Calculated properties

H/Si(001)-(2×1) (fully covered apart from the reacting sites), band of the Si-Si stretch of SiH3 bonded to Si (mixed with the motion of the slab's own bonds; one mode per cell) at the reacting site after the step SiH3Cl(g) → SiH3* + Cl* (at the two atoms of one dimer (bare Si and bare Si)), in-plane cell area of 2.4 nm² by r2SCAN+rVV10 (remark: the product may have lower forms) -> ⟨d⟩ of the stretching bonds 2.335 Å, longitudinal Cartesian force constant between the bonded atoms 9.0 eV/Å², proportion of the band due to the named motion 72 %
OH-terminated amorphous InGaZnO4 (6.9 OH nm⁻²), band of the O-H stretch of hydrogen-bonded OH bonded to Ga and In (one mode per cell) at the reacting site before the step O-H* + O-MoO2Cl* → (O)2MoO2* + HCl (earlier: MoO2Cl2 binds at O-H and loses Cl as HCl), in-plane cell area of 1.2 nm² by rev-vdW-DF2 (remark: one small patch, and a learned potential made the glass) -> ⟨d⟩ of the stretching bonds 0.995 Å
α-cristobalite SiO2(101) surface with 4.9 single silanol groups per nm², band of the Si-O stretch of O bonded to Hf and Si (mixed with the Hf-O stretch of O bonded to Hf and Si; one mode per cell) at the reacting site before the step O-HfBr3* + H → O-HfBr2* + HBr (earlier: HfBr4 binds at O-H and loses Br as HBr), in-plane cell area of 1.6 nm² by r2SCAN+rVV10 -> ⟨d⟩ of the stretching bonds 1.621 Å, longitudinal Cartesian force constant between the bonded atoms 22.9 eV/Å², proportion of the band due to the named motion 53 %
clean Ir(111) surface, band of the symmetric Ir-O stretch of O bonded to three Ir (one mode per cell) at the reacting site after the step OH* → O* + H* (earlier: OH is adsorbed alone), in-plane cell area of 1.0 nm² by DFT (PBEsol) (remark: the product may have lower forms) -> ⟨d⟩ of the stretching bonds 2.041 Å
(10-10) face of AlN whose topmost Al atoms each carry one NH2 and whose topmost N atoms each carry one H, band of the symmetric N-H stretch of weakly hydrogen-bonded NH2 bonded to Hf (one mode per cell) at the reacting site before the step N-H* + N-Hf(NH2)3* → (N)2Hf(NH2)2* + NH3 (earlier: HfCl4 binds at N-H and loses Cl as HCl, then NH3 replaces the grafted group's Cl with NH2, releasing HCl (three times)), in-plane cell area of 0.9 nm² by DFT (PBEsol) (remark: another conformer than in r2SCAN+rVV10) -> ⟨d⟩ of the stretching bonds 1.027 Å
otherwise clean Si0.75Ge0.25(001)-2×1, band of the Si-H stretch of SiH bonded to three Si (one mode per cell) at the reacting site before the step Cl* + H* → HCl(g) (at neighbouring atoms of two dimers in one row (Si-Cl and Si-H)), 2.4 nm² cell by DFT (PBEsol) -> ⟨d⟩ of the stretching bonds 1.504 Å
Ge(100)-(2×1), with one H on each dimer atom, band of the N-C stretch of CH2 bonded to C and N (mixed with the N-C stretch of CH3 bonded to N; the lower in wavenumber of 2 such; one mode per cell) at the reacting site after the step Ge-H* + Hf(NEtMe)4 → Ge-Hf(NEtMe)3* + HNEtMe, 1.3 nm² cell by DFT (PBEsol) (remark: the product may have lower forms) -> ⟨d⟩ of the stretching bonds 1.450 Å
bare monoclinic HfO2 (-111) slab, band of the symmetric C-H stretch of CH3 bonded to Si (the higher in wavenumber of 2 such; one mode per cell) at the reacting site after the step SiMe2(NMe2)2 → SiMe2(NMe2)* + NMe2*, in-plane cell area of 1.3 nm² by DFT (PBEsol) (remark: the product may have lower forms) -> ⟨d⟩ of the stretching bonds 1.103 Å
clean Ru(0001) surface, band of the antisymmetric C-H stretch of CH3 bonded to three Ru (4 modes per cell) at the reacting site before the step AlMe2* → AlMe* + Me* (earlier: AlMe3 monomer dissociates at its bond to Me), in-plane cell area of 1.0 nm² by DFT (PBEsol) (remark: one Me had left the Al atom beforehand, which the equation doesn't show; other bonds also changed, which the equation doesn't show) -> ⟨d⟩ of the stretching bonds 1.135 Å
β-Si3N4(0001) with no adsorbed species, band of the antisymmetric N-C stretch of CH3 bonded to N (mixed with the rock of CH3 bonded to N; one mode per cell) at the reacting site after the step SiMe3(NMe2) → SiMe3* + NMe2*, in-plane cell area of 1.5 nm² by r2SCAN+rVV10 (remark: the product may have lower forms) -> ⟨d⟩ of the stretching bonds 1.453 Å, longitudinal Cartesian force constant between the bonded atoms 20.3 eV/Å², proportion of the band due to the named motion 62 %
clean Mo(110) surface, band of the Si-C stretch of CH3 bonded to Si (one mode per cell) at the reacting site before the step F* + SiMe3* → SiMe3F (earlier: SiMe3F dissociates at its bond to F), in-plane cell area of 1.1 nm² by DFT (PBEsol) -> ⟨d⟩ of the stretching bonds 1.897 Å
hydroxylated (0001) surface of wurtzite ZnO with 5.6 bridging OH groups per nm², band of the Hf-O stretch of OH bonded to Hf and Zn (one mode per cell) at the reacting site after the step O-H* + HfCl4 → O-HfCl3* + HCl, in-plane cell area of 1.1 nm² by r2SCAN+rVV10 (remark: the slab has an unscreened polarization field; the product may have lower forms) -> ⟨d⟩ of the stretching bonds 1.997 Å, longitudinal Cartesian force constant between the bonded atoms 15.0 eV/Å²
4H-SiC(0001) surface with each topmost Si atom terminated by one H, band of the symmetric Hf-N stretch of N bonded to two C and Hf (mixed with the rock of CH3 bonded to N; symmetric N-C stretch of CH3 bonded to N; one mode per cell) at the reacting site after the step Si-H* + Hf(NMe2)4 → Si-Hf(NMe2)3* + HNMe2, in-plane cell area of 1.0 nm² by rev-vdW-DF2 (remark: the product may have lower forms) -> ⟨d⟩ of the stretching bonds 2.031 Å
hydroxyl-covered (0001) face of alpha-Al2O3 with 15.3 bridged OH groups/nm², band of the O-H stretch of hydrogen-bonded OH bonded to two Al (3 modes per cell) at the reacting site after the step O-H* + SiCl4 → O-SiCl3* + HCl, in-plane cell area of 1.4 nm² by r2SCAN+rVV10 (remark: the product may have lower forms) -> ⟨d⟩ of the stretching bonds 0.959 Å, longitudinal Cartesian force constant between the bonded atoms 49.2 eV/Å², hydrogen-to-chlorine distance in the hydrogen bond 2.25 Å
Si0.5Ge0.5(100)-(2×1), with one Cl on each dimer atom, band of the Si-Cl stretch of Cl bonded to Si (4 modes per cell), 1.2 nm² cell by DFT (PBEsol) (remark: one random arrangement of the alloy) -> ⟨d⟩ of the stretching bonds 2.050 Å